DFT results

1. otherwise hydrogen-saturated 2×1 silicon (001) surface, band of the bend of GeH bonded to Ge and two Si (the higher in wavenumber of 2 such; one mode per cell) at the reacting site after the step H2O(g) → OH* + H* (at the two atoms of one dimer (bare Ge and bare Ge)), A_cell = 2.4 nm²: r2SCAN+rVV10 (remark: not checked against measurements; this method's intensities are noisy on Si and Ge, and weak ones by twofold or more; the product may have lower forms) infrared intensity (per cell, field normal to the surface) 0.0 km/mol
2. a-SiO2 surface at a coverage of 4.1 OH/nm², band of the O-H stretch of hydrogen-bonded OH bonded to Si (the 2nd highest in wavenumber of 3 such; one mode per cell) at the reacting site after the step O-H* + SiMe3(NMe2) → O-SiMe2(NMe2)* + CH4, A_cell = 1.5 nm²: DFT (PBEsol) (remark: not checked against measurements; one small patch, and a learned potential made the glass; the product may have lower forms; rough, from few k-points) infrared intensity (per cell, summed over both in-plane directions) 1800 km/mol
3. β-Si3N4(0001) with 6.0 NH2 and 6.0 NH per nm², band of the scissor of NH2 bonded to Si (2 modes per cell) at the reacting site before the step N-H* + SiH3(NiPr2) → N-SiH3* + HNiPr2, 1.5 nm² cell: r2SCAN+rVV10 (remark: not checked against measurements) infrared intensity (per cell, field normal to the surface) 61 km/mol
4. H/Si0.5Ge0.5(100)-(2×1) with two H per dimer (one on each atom), band of the bend of SiH bonded to three Ge (one mode per cell), A_cell = 1.2 nm²: DFT (PBEsol) (remark: not checked against measurements; one random arrangement of the alloy) infrared intensity (per cell, field normal to the surface) 0.0 km/mol
5. hydroxylated α-Al2O3(0001), with 5.1 terminal OH and 5.1 bridging OH per nm², band of the antisymmetric Al-O stretch of OH bonded to three Al (mixed with the skeletal bend at OH bonded to three Al; bend of OH bonded to Al; 7 modes per cell), 1.4 nm² cell: r2SCAN+rVV10 (remark: not checked against measurements) infrared intensity (per cell, field normal to the surface) 0.0 km/mol
6. hydroxylated m-HfO2(-111) surface (OH coverage: 2.3 nm⁻² terminal, 2.3 nm⁻² bridging), band of the bend of OH bonded to Hf (3 modes per cell) at the reacting site before the step O-H* + HfI4 → O-HfI3* + HI, A_cell = 1.3 nm²: r2SCAN+rVV10 (remark: not checked against measurements) infrared intensity (per cell, field normal to the surface) 90 km/mol